{"compound": "m-hafnia", "system": "In_Hf-Sc_Hf, charge -1, spin 1/2, about C1 symmetry, nucleus: Sc with 7 O at 2.09 to 2.26 Å, part of the defect, 2.1 Å from the atom with the most spin", "method": "r2SCAN on HSE06 geometries", "remark": "a lower, rearranged state exists", "net spin on the atom (in its Voronoi cell) [electrons]": -0.014}